First-principles data

DFT-PBEsol predicts that Pt3Cu (Cmmm) has an atomic volume of 14.2 Å3/atom.

r2SCAN+D3(BJ) predicts that ZrPtS₄ (Cm, monoclinic) (remark: without LO-TO splitting) has a highest optical phonon frequency at Γ of 363 cm^-1.

EAM (force field) predicts that NiAu (P4/nmm, tetragonal) (at 8 GPa) (remark: without LO-TO splitting) has a highest optical phonon frequency at Γ of 242 cm^-1.

DFT (LDA) gives CsBiTe₂ (R3̄m, rhombohedral) a single-crystal elastic constant C33 of 54.88 GPa, a single-crystal elastic constant C44 of 23.44 GPa, a Poisson's ratio (Hill) of 0.283, an aggregate compressional wave velocity VP of 2.888 km s⁻¹, a polycrystalline shear wave velocity of 1.589 km s⁻¹ and an elastic Debye temperature θD of 156.1 K.